First-principles data

crystal; space group; system; method; remark; result
orthorhombic Ag2InSn; #38; -; DFT-r2SCAN; -; energy of formation 0.05 eV/atom
tetragonal Rb5KO2Te; #123; -; DFT-r2SCAN; doubtful; hole mass (harmonic mean over directions) 1.476 m_e
tetragonal La2PtSe; #123; -; DFT-PBEsol; -; "density of states within about 0.2 eV of the Fermi level 1.053 states/eV per atom; mean Fermi velocity 3.788 10⁵ m/s; shear modulus (Hill average) 27.06 GPa; Young's modulus (Hill average) 72.73 GPa; elastic constant C11 108.2 GPa; elastic constant C12 76.56 GPa"
orthorhombic CaGe; #63; ε_biax = +3% in the (001) plane, all other strains zero; DFT-PBEsol; without LO-TO splitting; top optical phonon 208 cm-1
monoclinic Li2Pb2Se3; #12; -; DFT-HSE06; -; energy of formation -0.90 eV/atom
orthorhombic TiAgB; #63; (100) biaxial strain, ε = -1.2%; TM; -; "density of states within about 0.2 eV of the Fermi level 0.382 states/eV per atom; mean in-plane stress, positive in tension -3.384 GPa"
Cu3Ge; Pm-3m; -; WC; -; "density of states within about 0.2 eV of the Fermi level 0.312 states/eV per atom; mean Fermi velocity 9.778 10⁵ m/s"
tetragonal InAl2N3; #119; at 5 GPa; EV93; -; calculated band gap 2.10 eV